DFT results

We ran r²SCAN, with the LDA for the positron, unrelaxed on FeTi (Pm-3m) (vacancy: Fe) and found that its positron annihilation lifetime in iron monovacancies is 171 ps.